[r2SCAN] InGaZnO4 in the amorphous phase, O atom (bonded to 1 In and 3 Zn; 3.90 Å from the defect) at an O vacancy holding one H (charge +1; as H on metal; the missing O was bonded to 1 In, 1 Ga and 1 Zn; nearest metals Ga at 1.8 Å, Zn at 2.1 Å, In at 2.4 Å, Zn at 3.0 Å and Ga at 3.5 Å) (remark: such values missed their lab check; a learned potential made the glass; includes a lasting rearrangement of the glass): ¹⁷O NMR quadrupolar coupling parameter C_Q = 1.77 MHz, EFG asymmetry parameter η = 0.78